- hydroxylated α-cristobalite SiO₂(101) (single silanols, 4.9 OH/nm²), band of the skeletal bend at CH bonded to two C and Zr (the lower in wavenumber of 2 such; 2 modes per cell) at the reacting site after the step O-SiMe3* + ZrCp(NMe2)3 → O-Zr(C5H5)(NMe2)2* + SiMe3(NMe2) (earlier: SiMe3(NMe2) binds at O-H and loses NMe2 as HNMe2), 1.6 nm² cell: rev-vdW-DF2 (remark: such values missed their lab check in r2SCAN+rVV10; the product may have lower forms) harmonic band position averaged over modes with intensities as weights 605 cm⁻¹
- substitutional Co on the Al site at the Al₃Sc(111)/Ru(0001) coincidence interface, substituting for Al 1.1 Å from the interface plane, one solute atom per 0.87 nm², matched at 3:13 surface cells, rotated by 16.1°, Ru strained by 2.7% and 2.7%: r2SCAN (remark: not checked against measurements; an idealized interface, with no sites tried inside the Ru) segregation energy E_seg (zero: solute substituting in bulk Al₃Sc, negative: bound) 0.14 eV
- bare NiAl(110), C atom (in a molecule with no bond to the surface; bonded to 3 H and Pt; one of 3 alike) of intact adsorbed Pt(MeCp)Me3, coverage 1.08 per nm²: r2SCAN on r2SCAN+rVV10 geometries (remark: the hole is probably overscreened in this small cell; a charge-transfer final state, so the main line may lie higher) Q_Bader of C (final state, incl. core-hole charge) -1.03 e, increase in the adsorbate's Bader electron population with the core hole (an overestimate of the charge transfer) 0.56
- O-vacancy–2H complex near the interface of an orthorhombic HfO₂(100) layer on amorphous SiO₂, 0.7 Å into the orthorhombic HfO2 from interface 1: HSE06 (remark: one site in one model; this method missed its lab check) isotropic Hf-177 hyperfine coupling constant of the atom with the largest spin density, charge state +1 220.2 MHz
- the aqueous oxidation of the Si-H bond of SiH(GeH3)2-H (a cluster model of SiGe) by H2O2 with HF, 3 further explicit waters, etchant at 1 mol/L, its parts already together, multistep oxidation: r2SCAN-D4/SMD//B3LYP-D4 (remark: this method missed its lab check) Gibbs free energy barrier at 25 °C (largest rise from the reactants or any preceding minimum) 129.7 kJ mol⁻¹, log10 of the pseudo-first-order Eyring rate constant per bond in s⁻¹ at 25 °C and 1 mol/L preassociated etchant -9.9
- rock-salt PbS, Y on the Pb site (Y_Pb): DD-RSH-CAM (remark: a further charge may be stable; this method missed its lab check) highest stable charge state 1 e, lower end of the stable charge-state range 0.00 e
- amorphous In-Ga-Zn oxide (In:Ga:Zn = 3:2:1), 12 O atoms (those within 4 Å of the defect) at an O vacancy (charge +2; the missing O was bonded to 1 In, 2 Ga and 1 Zn; nearest metals In at 2.3 Å, Zn at 2.4 Å, Ga at 2.6 Å, Ga at 2.7 Å and Ga at 3.1 Å): r2SCAN (remark: not checked against measurements; a learned potential made the glass; without the cell's charged background, about 0.2 eV higher per unit of positive charge) mean initial-state O 1s core-level shift (CLS) in binding energy vs. the same atoms without the defect 0.03 eV
- aqueous conversion of [Y(NO3)(OH)(H2O)5]⁺ (distorted dodecahedral, singlet, ligand bound by 2 O) to [Y(NO3)(OH)(H2O)6]⁺ (dodecahedral, singlet, ligand bound by 1 O), balanced by liquid water; ligand, in any protonation state: nitrate: r2SCAN-D4/SMD//B3LYP-D4 with no outer waters (remark: not checked against measurements) Gibbs energy change under standard-state conditions at 25 °C 10.2 kJ mol⁻¹
- amorphous InGaZnO4 of low density (5.24 g/cm³), O atom (neighbours Ga at 1.78 Å (which has 4 O), Ga at 1.89 Å (4 O), Zn at 1.93 Å (4 O); 3.51 Å from the defect) at an O vacancy with one H 4.2 Å away (charge -1; as H on metal; the missing O was bonded to 2 In and 1 Zn; the metals nearest to the vacant site are In at 1.6 Å, In at 1.8 Å, Zn at 2.2 Å, Zn at 2.6 Å and In at 3.4 Å): LAK on r2SCAN geometries (remark: such values missed their lab check; a learned potential made the glass; metals trap two of the electrons, and in HSE06 such forms are almost never as stable as charge +1) ¹⁷O QCC (C_Q) 4.91 MHz, quadrupolar asymmetry 0.46
- ZrN in Fm-3m, isolated [110] wire in vacuum, 1.07 nm in diameter,, 24 atoms per repeat, as Zr12N12: RPBE on rescaled r2SCAN geometries largest local magnetic moment on any atom 0.38 μB, lowest signed atom-resolved magnetic moment (positive along the largest moment) -0.38 μB, sum of local magnetic moments per 24-atom cell 0.00 μB
- amorphous oxide with a metal composition of In:Ga:Zn = 1:3:6, O atom (neighbours Ga at 1.85 Å (which has 4 O), Zn at 1.90 Å (4 O), Zn at 1.91 Å (4 O)), defect-free, quenched sample 6, 1 eV broadening, energy scale calibrated to ZnO's measured peak: r2SCAN with half a core hole (remark: such values missed their lab check; a learned potential made the glass) oxygen K-edge XAS onset (0.25 Mb cross-section threshold) 531.95 eV, O K-edge XAS intensity-weighted average energy (IWAE, 528–548 eV) 539.00 eV, O K-edge XANES peak energy (peak 1 of 3) 537.0 eV, O K-edge XAS peak position (peak 2 of 3) 540.5 eV, energy of the 3rd of 3 peaks in the O K-edge XAS spectrum 546.3 eV
- the reaction MoO2Br2* → MoO2Br* + Br* on Mo(321) precovered with 10.8 H per nm², 1.11 nm² cell: r2SCAN+rVV10//rev-vdW-DF2 (remark: the same calculation in rev-vdW-DF2 missed its lab check on clean surfaces' barriers; the layer rearranges into a higher form than its reference, and a lower one may exist) apparent activation energy relative to the gas-phase reactant -5.43 eV
- 2H-WSe₂ in P6₃/mmc, complex formed by O on the Se site and Cl on the Se site (O_Se–Cl_Se), 2H polytype, at the measured lattice, charge 0, Cs symmetry, local vibrational mode: the 3rd highest of 4: r2SCAN harmonic wavenumber 499 cm⁻¹, ω_harm (72-site cell, 1 k-point) 492 cm⁻¹, harmonic vibrational frequency with ¹⁸O substituted for ¹⁶O at the defect O atom 473 cm⁻¹, harmonic LVM wavenumber, ³⁷Cl replacing ³⁵Cl at the defect Cl atom 499 cm⁻¹
- gallium zinc oxide (amorphous, 1 Ga per 5 Zn), O atom (bonded to 3 Ga; 3.57 Å from the defect) at an O vacancy holding one H (charge -1; as H on metal; the missing O was bonded to 1 Ga and 3 Zn; nearest metals Ga at 1.6 Å, Zn at 1.8 Å, Zn at 2.1 Å, Zn at 2.7 Å and Ga at 3.2 Å): r2SCAN (remark: such values missed their lab check; a learned potential made the glass; metals trap two of the electrons, and in HSE06 such forms are almost never as stable as charge +1) ¹⁷O QCC (C_Q) 4.59 MHz, quadrupolar asymmetry 0.28
- the reaction Co(Me-amd)2(g) + 4 O2(g) → Co(s) + 4 CO2(g) + 4 HCN(g) + 7 H2(g), Me-amd: N,N'-dimethylacetamidinate: ωB97M-V with measured sublimation enthalpies (remark: this method missed its lab check) enthalpy of reaction at 298 K -11.47 eV
- AlN(0001), with three F for every four top Al atoms, surface Al atom (bonded to 3 N and F; 1.8 Å below the adsorbate-free surface's top heavy atom; one of 2 alike) beside intact adsorbed SiH4, coverage 1.00 per nm²: r2SCAN ΔSCF on r2SCAN+rVV10 geometries (remark: its lab check passed, but had no case like this; the slab has an unscreened polarization field; a bond of the surface opens) relaxation contribution to the Al 2p3/2 chemical shift with respect to the substrate peak 0.30 eV